crystal & case & method & remark & result \\
\hline
AlH(acac)* → AlH* + acac* on Co(0001) & acac: acetylacetonate & RPBE//rev-vdW-DF2 & - & ETS − EIS, with the adsorbed reactant as initial state 2.62 eV \\
splitting of SiH3SiH* into SiH3* and SiH* on the NbSi2(10-12) surface with silicon as the outermost layer & - & optB88-vdW//rev-vdW-DF2 & the same calculation in rev-vdW-DF2 missed its lab check & ETS − EIS, with the adsorbed reactant as initial state 0.49 eV \\
the reaction Ru(CO)* → Ru* + CO* on Ru(0001) & - & optB88-vdW//rev-vdW-DF2 & the same calculation in rev-vdW-DF2 missed its lab check & ETS − EIS, with the adsorbed reactant as initial state 0.26 eV \\
bond scission of adsorbed IrCl2 that gives IrCl* and Cl* on iridium (111) & - & optB88-vdW//rev-vdW-DF2 & the same calculation in rev-vdW-DF2 missed its lab check; a bond is so stretched that an adsorbate may be little more than its pieces & ETS − EIS, with the adsorbed reactant as initial state 0.20 eV \\
splitting of surface-bound MoNF3 into surface-bound MoF3 and one nitrogen adatom on the (001) face of beta-Mo2N terminated by molybdenum and nitrogen & - & optB88-vdW//rev-vdW-DF2 & the same calculation in rev-vdW-DF2 missed its lab check & ETS − EIS, with the adsorbed reactant as initial state 1.97 eV \\
the reaction C2H6* → 2 CH3* on N-terminated ε-TaN(10-11) & - & optB88-vdW//rev-vdW-DF2 & the same calculation in rev-vdW-DF2 missed its lab check & ETS − EIS, with the adsorbed reactant as initial state 1.80 eV; ETS relative to the gas-phase reactant 1.18 eV \\
CHNH(a) → CNH(a) + H(a) on the Si-terminated (111) face of NiSi2 & - & r2SCAN+rVV10//rev-vdW-DF2 & the same calculation in rev-vdW-DF2 missed its lab check & ETS − EIS, with the adsorbed reactant as initial state 1.13 eV \\
the reaction MoO(CH3)Cl2* → Mo(CH3)Cl2* + O* on Mo(110) & - & RPBE//rev-vdW-DF2 & a bond is so stretched that an adsorbate may be little more than its pieces; an earlier saddle may be higher; further bonds break past the saddle & ETS − EIS, with the adsorbed reactant as initial state 0.27 eV \\
reaction cyclo[CH2CH2CHCHCH]* → CpH* + H* on Ru/Si-terminated CsCl-type RuSi(110) & - & r2SCAN+rVV10//rev-vdW-DF2 & the same calculation in rev-vdW-DF2 missed its lab check & ETS − EIS, with the adsorbed reactant as initial state 0.74 eV \\
bond scission of adsorbed SiHCl that gives SiCl* and H* on tungsten (110) & - & RPBE//rev-vdW-DF2 & - & ETS − EIS, with the adsorbed reactant as initial state 0.03 eV \\
the reaction MoOBr4* → MoOBr3* + Br* on Mo/Si-terminated tetragonal MoSi2(110) & - & rev-vdW-DF2 & this method missed its lab check; the barrier may be too low, as DFT didn't follow the whole path & ETS − EIS, with the adsorbed reactant as initial state 0.37 eV; ETS relative to the gas-phase reactant -5.19 eV \\
Mo(OH)(a) → MoO(a) + H(a) on the Si-terminated (110) face of Mo5Si3 & - & r2SCAN+rVV10//rev-vdW-DF2 & the same calculation in rev-vdW-DF2 missed its lab check; the barrier may be too low, as DFT didn't follow the whole path & ETS − EIS, with the adsorbed reactant as initial state 1.21 eV \\
surface decomposition of AlH(CH3)* to Al(CH3)* + H* on the Al termination of θ-CuAl2(001) & - & r2SCAN+rVV10//rev-vdW-DF2 & the same calculation in rev-vdW-DF2 missed its lab check; the surface itself rearranges & ETS − EIS, with the adsorbed reactant as initial state 0.60 eV \\
elementary step Ti(CH3C(CH2)CH3)F3* → TiF3* + CH3C(CH2)CH3* over γ-TiAl(110) with Al termination & - & optB88-vdW//rev-vdW-DF2 & the same calculation in rev-vdW-DF2 missed its lab check & ETS − EIS, with the adsorbed reactant as initial state 0.81 eV \\
elementary step AlF2I* → AlFI* + F* at the Al/Co-terminated (110) surface of CoAl & - & RPBE//rev-vdW-DF2 & a pose with a barely broken bond is lower & ETS − EIS, with the adsorbed reactant as initial state 0.65 eV \\
the reaction SiH3OC(CH3)(CHC(CH3)(O))* → acac* + SiH3* on Si-terminated CoSi2(111) & acac: acetylacetonate & rev-vdW-DF2 & this method missed its lab check; a lower, chelated state may have been missed & ETS − EIS, with the adsorbed reactant as initial state 0.69 eV \\